Calculated properties

When a free-standing (100) slab of polar orthorhombic (Pca21) HfO₂ with 6 cation layers (c as the polar axis, adsorbate-free 1×2 supercell of area 51 Å² containing 2 Al_Hf and 1 V_O, dopants in the second cation layer from the surface) is calculated with LDA on r2SCAN+rVV10 geometries (remark: the same calculation in r2SCAN+rVV10 missed its lab check; the doped film is only metastable; the doped film is only metastable with the dopants in the middle), the E_seg (referenced to the film center, negative if favorable) is -0.483 eV per Al.
When a free-standing (100) slab of polar orthorhombic (Pca21) ZrO₂ with 6 cation layers (c as the polar axis, adsorbate-free 1×2 supercell of area 51 Å² containing 2 Al_Zr and 1 V_O, dopants in the second cation layer from the surface) is calculated with r2SCAN on r2SCAN+rVV10 geometries (remark: the same calculation in r2SCAN+rVV10 missed its lab check; the doped film is only metastable; includes the doped film's leaving its phase with the dopants in the middle), the E_seg (referenced to the film center, negative if favorable) is 0.122 eV per Al.